First-principles data

crystal	space group	system	theory	remark	result
ordered Hg$_{0.25}$Cd$_{0.5}$Zn$_{0.25}$Te	P-4m2	(112)-oriented surface	the study of adsorption in HSE06+D4 (starting from r2SCAN+rVV10's structures)	-	O adsorption energy (HSE06+D4) 1.51 eV; S adsorption energy (HSE06+D4) -0.47 eV; E$_{ads}$(O) − E$_{ads}$(S) (HSE06+D4) 1.98 eV
NiPd2Ag2Al2	I4/mmm	(001) surface	the study of adsorption in HSE06+D4 (starting from r2SCAN's structures)	-	O adsorption energy (HSE06+D4) 2.46 eV
KAgSc$_2$V$_4$O$_{14}$	Pc	(010)-oriented surface, slab: large	the study of adsorption in HSE06+D4 (starting from r2SCAN's structures)	-	O adsorption energy (HSE06+D4) 3.30 eV
Sr$_2$C$_3$	C2/m	(010)-oriented surface	the study of adsorption in HSE06+D4 (starting from r2SCAN's structures)	-	O adsorption energy (HSE06+D4) -0.29 eV; S adsorption energy (HSE06+D4) -1.69 eV; E$_{ads}$(O) − E$_{ads}$(S) (HSE06+D4) 1.40 eV
V$_2$Ga$_2$C	P6$_3$/mmc	(0001)-oriented surface	the study of adsorption in HSE06+D4 (starting from r2SCAN's structures)	-	O adsorption energy (HSE06+D4) -0.44 eV
NaNb$_9$C$_6$Se$_6$	P-31m	(0001)-oriented surface	the study of adsorption in HSE06+D4 (starting from r2SCAN's structures)	-	O adsorption energy (HSE06+D4) 2.09 eV
ordered In$_{0.75}$Al$_{0.25}$N	Pmn2$_1$	(010)-oriented surface	the study of adsorption in HSE06+D4 (starting from r2SCAN's structures)	-	O adsorption energy (HSE06+D4) 2.13 eV; S adsorption energy (HSE06+D4) -0.69 eV; E$_{ads}$(O) − E$_{ads}$(S) (HSE06+D4) 2.82 eV
MgV$_{10}$Cu$_7$	C2/m	(001)-oriented surface	the study of adsorption in HSE06+D4 (starting from r2SCAN's structures)	-	O adsorption energy (HSE06+D4) 0.31 eV
Ta$_2$Ge$_2$C	P6$_3$/mmc	(0001)-oriented surface	the study of adsorption in HSE06+D4 (starting from r2SCAN's structures)	-	O adsorption energy (HSE06+D4) -0.02 eV
Sc$_2$SiSb	Cmcm	(010)-oriented surface	the study of adsorption in HSE06+D4 (starting from r2SCAN's structures)	-	O adsorption energy (HSE06+D4) -0.10 eV
černýite (copper cadmium tin sulfide)	-	(102)-oriented surface	the study of adsorption in HSE06+D4 (starting from r2SCAN+rVV10's structures)	-	O adsorption energy (HSE06+D4) 2.54 eV; S adsorption energy (HSE06+D4) 0.45 eV; E$_{ads}$(O) − E$_{ads}$(S) (HSE06+D4) 2.09 eV
InAl2As3	Cc	(010) surface	the study of adsorption in HSE06+D4 (starting from r2SCAN+rVV10's structures)	-	O adsorption energy (HSE06+D4) 0.21 eV; S adsorption energy (HSE06+D4) -0.24 eV; E$_{ads}$(O) − E$_{ads}$(S) (HSE06+D4) 0.45 eV
BaHgSe$_2$	Pmc2$_1$	(120)-oriented surface	the study of adsorption in HSE06+D4 (starting from r2SCAN+rVV10's structures)	-	O adsorption energy (HSE06+D4) 1.61 eV; S adsorption energy (HSE06+D4) 0.25 eV; E$_{ads}$(O) − E$_{ads}$(S) (HSE06+D4) 1.36 eV
Y$_2$PbSnGe$_2$	Pmmn	(001)-oriented surface	the study of adsorption in HSE06+D4 (starting from r2SCAN's structures)	-	O adsorption energy (HSE06+D4) 0.55 eV
Ti$_3$Hg$_2$C$_2$	R-3m	(0001)-oriented surface	the study of adsorption in HSE06+D4 (starting from r2SCAN's structures)	-	O adsorption energy (HSE06+D4) 1.91 eV
Sc$_2$SiAs	Cmcm	(010)-oriented surface	the study of adsorption in HSE06+D4 (starting from r2SCAN's structures)	-	O adsorption energy (HSE06+D4) 0.16 eV
AgCuSe (copper silver selenide)	Cmcm	(102)-oriented surface	the study of adsorption in HSE06+D4 (starting from r2SCAN's structures)	-	O adsorption energy (HSE06+D4) 2.56 eV; S adsorption energy (HSE06+D4) 0.39 eV; E$_{ads}$(O) − E$_{ads}$(S) (HSE06+D4) 2.17 eV
ordered Sr$_{0.5}$Ca$_{1.5}$Ge$_{0.5}$Si$_{0.5}$	R-3m	(0001)-oriented surface	the study of adsorption in HSE06+D4 (starting from r2SCAN's structures)	-	O adsorption energy (HSE06+D4) -0.51 eV; S adsorption energy (HSE06+D4) -2.16 eV; E$_{ads}$(O) − E$_{ads}$(S) (HSE06+D4) 1.65 eV
ordered Ge$_{0.75}$Si$_{0.25}$	I-42d	(102)-oriented surface	the study of adsorption in HSE06+D4 (starting from r2SCAN's structures)	-	O adsorption energy (HSE06+D4) -0.24 eV
Sc$_5$SiSb$_4$	Cmcm	(010)-oriented surface	the study of adsorption in HSE06+D4 (starting from r2SCAN's structures)	on one of two sides that nearly tie	O adsorption energy (HSE06+D4) -0.39 eV
Sc2Ta3Hg2C4	P-3m1	(0001) surface	the study of adsorption in HSE06+D4 (starting from r2SCAN's structures)	-	O adsorption energy (HSE06+D4) 1.68 eV
LaGa$_6$	I4/mmm	(001)-oriented surface	the study of adsorption in HSE06+D4 (starting from r2SCAN's structures)	-	O adsorption energy (HSE06+D4) -0.12 eV
ZnGa$_2$SnN$_4$	Pmn2$_1$	(110)-oriented surface	the study of adsorption in HSE06+D4 (starting from r2SCAN+rVV10's structures)	-	O adsorption energy (HSE06+D4) 2.43 eV; S adsorption energy (HSE06+D4) -0.09 eV; E$_{ads}$(O) − E$_{ads}$(S) (HSE06+D4) 2.52 eV
rock salt scandium antimonide	Fm-3m	(100)-oriented surface, slab: large	the study of adsorption in HSE06+D4 (starting from r2SCAN's structures)	-	O adsorption energy (HSE06+D4) -0.15 eV
rock salt nickel oxide	-	(100)-oriented surface	the study of adsorption in HSE06+D4 (starting from r2SCAN's structures)	-	O adsorption energy (HSE06+D4) 3.80 eV; OH adsorption energy (HSE06+D4) 1.83 eV; ΔΔE_ads(O − OH) with the D4-corrected HSE06 hybrid functional 1.97 eV
Pd2Cd2Al	I4/mmm	(001) surface	the study of adsorption in HSE06+D4 (starting from r2SCAN's structures)	-	O adsorption energy (HSE06+D4) 0.95 eV
BaPtSe$_2$	Cmcm	(110)-oriented surface	the study of adsorption in HSE06+D4 (starting from r2SCAN+rVV10's structures)	-	O adsorption energy (HSE06+D4) 1.19 eV; S adsorption energy (HSE06+D4) -0.08 eV; E$_{ads}$(O) − E$_{ads}$(S) (HSE06+D4) 1.28 eV
Ba$_2$Sr$_4$C$_9$	C2/m	(001)-oriented surface	the study of adsorption in HSE06+D4 (starting from r2SCAN's structures)	-	O adsorption energy (HSE06+D4) 0.11 eV; S adsorption energy (HSE06+D4) -1.92 eV; E$_{ads}$(O) − E$_{ads}$(S) (HSE06+D4) 2.03 eV
CaLa2Ga6	P6/mmm	(11-21) surface	the study of adsorption in HSE06+D4 (starting from r2SCAN's structures)	-	O adsorption energy (HSE06+D4) -1.71 eV
Mo4GaB4	P-4m2	(001) surface	the study of adsorption in HSE06+D4 (starting from r2SCAN's structures)	-	O adsorption energy (HSE06+D4) 0.00 eV
Ta4GeC2Sb2	P-6m2	(0001) surface	the study of adsorption in HSE06+D4 (starting from r2SCAN's structures)	-	O adsorption energy (HSE06+D4) 1.39 eV
BaSrC$_3$	C2/m	(001)-oriented surface	the study of adsorption in HSE06+D4 (starting from r2SCAN's structures)	-	O adsorption energy (HSE06+D4) 0.09 eV; S adsorption energy (HSE06+D4) -1.81 eV; E$_{ads}$(O) − E$_{ads}$(S) (HSE06+D4) 1.91 eV